Calculated properties

Task: estimate the DFT (r2SCAN) result for the Mg3Rh2F12 (110) surface (#113).
Answer: CO bond length after adsorption 1.129 Å

Task: estimate the r2SCAN+rVV10 result for TbPO4 (#14) (remark: 4f moments left out).
Answer: net spin moment 0.0 μ_B/atom